First-principles data

According to PBE0, Si6Sn3GeC2 (P3) (remark: doubtful: it includes the strain energy of another functional's geometry) has a mixing energy relative to Si2SnGe and Si2SnC in the P31m structure of -55.05 meV per atom.